{"formula": "stepped Ta(110) surface with a single Zr adatom at a close-packed step", "xc": "PBEsol", "remark": "the same calculation in r2SCAN+rVV10 missed its lab check on barriers", "upper-terrace surface diffusion activation energy, hop mechanism [eV]": 0.250, "edge-diffusion activation barrier at the lower step edge (hop mechanism) [eV]": 0.310, "downhill hopping barrier across the step, from the upper edge [eV]": 1.587, "Ehrlich–Schwoebel barrier for hopping (step-descent saddle energy minus terrace saddle energy) [eV]": 1.320, "downhill exchange barrier at the step, from the upper edge [eV]": 0.589, "Schwoebel barrier for exchange at the step edge (descent saddle less terrace saddle) [eV]": 0.321}
{"formula": "isolated Pt adatom at the A step of stepped Au(111) (square microfacet)", "xc": "r2SCAN+rVV10", "remark": "this method missed its lab check on barriers", "upper-terrace surface diffusion activation energy, hop mechanism [eV]": 0.195, "edge-diffusion activation barrier at the lower step edge (hop mechanism) [eV]": 0.774, "downhill hopping barrier across the step, from the upper edge [eV]": 0.703, "Ehrlich–Schwoebel barrier for hopping (step-descent saddle energy minus terrace saddle energy) [eV]": 0.364, "downhill exchange barrier at the step, from the upper edge [eV]": 0.019, "Schwoebel barrier for exchange at the step edge (descent saddle less terrace saddle) [eV]": -0.319}
{"formula": "isolated Ag adatom at the A step of stepped Al(111) (square microfacet)", "xc": "r2SCAN+rVV10", "remark": "this method missed its lab check on barriers", "upper-terrace surface diffusion activation energy, hop mechanism [eV]": 0.091, "edge-diffusion activation barrier at the lower step edge (hop mechanism) [eV]": 0.375, "downhill hopping barrier across the step, from the upper edge [eV]": 0.151, "Ehrlich–Schwoebel barrier for hopping (step-descent saddle energy minus terrace saddle energy) [eV]": 0.011, "downhill exchange barrier at the step, from the upper edge [eV]": 0.041, "Schwoebel barrier for exchange at the step edge (descent saddle less terrace saddle) [eV]": -0.099}
{"formula": "a single Co adatom at a B step (with a triangular microfacet) of Mg(0001)", "xc": "r2SCAN+rVV10", "remark": "this method missed its lab check on barriers; the search for paths was incomplete; the adatom is metastable, as it's lower once it enters or rearranges the surface; a saddle lies slightly off the traced path", "upper-terrace surface diffusion activation energy, hop mechanism [eV]": 0.010, "edge-diffusion activation barrier at the lower step edge (hop mechanism) [eV]": 0.258, "downhill hopping barrier across the step, from the upper edge [eV]": 0.404, "Ehrlich–Schwoebel barrier for hopping (step-descent saddle energy minus terrace saddle energy) [eV]": 0.394, "downhill exchange barrier at the step, from the upper edge [eV]": 0.019, "Schwoebel barrier for exchange at the step edge (descent saddle less terrace saddle) [eV]": 0.009}
{"formula": "single Au atom adsorbed at the B step edge (triangular microfacet) of Rh(111)", "xc": "RPBE", "remark": "the same calculation in r2SCAN+rVV10 missed its lab check on barriers", "upper-terrace surface diffusion activation energy, hop mechanism [eV]": 0.113, "edge-diffusion activation barrier at the lower step edge (hop mechanism) [eV]": 0.426, "downhill hopping barrier across the step, from the upper edge [eV]": 0.311, "Ehrlich–Schwoebel barrier for hopping (step-descent saddle energy minus terrace saddle energy) [eV]": 0.147, "downhill exchange barrier at the step, from the upper edge [eV]": 0.781, "Schwoebel barrier for exchange at the step edge (descent saddle less terrace saddle) [eV]": 0.618}
{"formula": "isolated Fe adatom at the A step of stepped Ag(111) (square microfacet)", "xc": "RPBE", "remark": "the same calculation in r2SCAN+rVV10 missed its lab check on barriers", "upper-terrace surface diffusion activation energy, hop mechanism [eV]": 0.075, "edge-diffusion activation barrier at the lower step edge (hop mechanism) [eV]": 0.325, "downhill hopping barrier across the step, from the upper edge [eV]": 0.448, "Ehrlich–Schwoebel barrier for hopping (step-descent saddle energy minus terrace saddle energy) [eV]": 0.381, "downhill exchange barrier at the step, from the upper edge [eV]": 0.162, "Schwoebel barrier for exchange at the step edge (descent saddle less terrace saddle) [eV]": 0.094}